Computed values

Within hybrid DFT (HSE06), monoclinic Li₃CuHgZnSnSiS₈ (space group P2) is found to have a theoretical Eg^dir of 2.50 eV and a theoretical Eg^SOC of 2.49 eV.

Within hybrid DFT (HSE06), monoclinic Mg₆Se₅S (space group C2/m) is found to have a theoretical Eg^dir of 2.88 eV, a theoretical Eg^SOC of 2.65 eV, a volumetric mass density of 3.98 g/cc and an energy above the lowest-energy combination of other phases of 20 meV per atom.